phenanthrene (C14H10), pressurized to 3 GPa
functional: r2SCAN+D3(BJ)
longest distance from H to its first shell of neighbours: 1.083 Å
change in volume: -14.35 %